First-principles data

According to r2SCAN+rVV10, the (100) surface of MnFe2Pt8 (C2/m) (13.3 Å film) has a mean density of states in a window of roughly ±0.2 eV centred on E_F of 0.719 states/eV per atom, a degree of spin polarisation around E_F of -27.16 % and a largest atomic spin magnetic moment of 4.134 Bohr magnetons.
At the DFT-r2SCAN level, a (110)-oriented surface of FeZn (#123) (slab thickness = 10.7 Å) shows a mean density of states in a window of roughly ±0.2 eV centred on E_F of 0.564 states/eV per atom and a largest atomic spin magnetic moment of 2.778 Bohr magnetons.
At the HISS level, a (110)-oriented surface of Fe₂Ir (#12) (slab thickness = 5.3 Å) shows a mean density of states in a window of roughly ±0.2 eV centred on E_F of 0.261 states/eV per atom, a degree of spin polarisation around E_F of 8.60 % and a largest atomic spin magnetic moment of 3.473 Bohr magnetons.
According to LDA (VWN), a slab model of the (001) surface of Ta₂Pt₄Ni₃ (thickness ≈ 8 Å, indices referred to the ordered cell, Cu substituted for the outermost Ni) has a mean density of states in a window of roughly ±0.2 eV centred on E_F of 0.817 states/eV per atom.
According to DFT-r2SCAN, a (110)-oriented surface of Hf₃TaNi₂ (#42) (slab thickness = 4.4 Å) has a mean density of states in a window of roughly ±0.2 eV centred on E_F of 1.271 states/eV per atom.
At the DFT-HSE06 level, Nb₃V₅ (#65) shows a mean density of states in a window of roughly ±0.2 eV centred on E_F of 1.044 states/eV per atom.
According to MGGAC, PdZrAs₂ (#129) has a mean density of states in a window of roughly ±0.2 eV centred on E_F of 0.553 states/eV per atom.
At the DFT-PBEsol level, a (110)-oriented surface of VCo₂Ga (#225) (slab thickness = 4.0 Å) shows a mean density of states in a window of roughly ±0.2 eV centred on E_F of 1.236 states/eV per atom and a largest atomic spin magnetic moment of 0.000 Bohr magnetons.